Compound; Case; Theory; Remark; IR intensity per cell summed over both in-plane directions [km/mol]
α-cristobalite SiO2(101) with 4.9 single silanols per nm²; "band of the antisymmetric N-C stretch of CH3 bonded to N (mixed with the rock of CH3 bonded to N; bend of OH bonded to Si; the lower in wavenumber of 2 such; one mode per cell) at the reacting site before the step O-Hf(C5H5)(NMe2)2* → O-HfH(C5H5)(NMe2)* + MeN=CH2 (earlier: HfCp(NMe2)3 binds at O-H and loses NMe2 as HNMe2), 1.6 nm² cell"; PBEsol; "not checked against measurements; rough, from few k-points"; 21
H-saturated Si(100)-2×1 (two H per dimer, one on each Si); "band of the Si-C stretch of CH2 bonded to C and Si (mixed with the skeletal bend at Si bonded to C, two Cl and Si; one mode per cell) at the reacting site after the step Si-H* + Si(nPr)Cl3 → Si-Si(nPr)Cl2* + HCl, cell area 1.2 nm²"; PBEsol; "not checked against measurements; the product may have lower forms; rough, from few k-points"; 62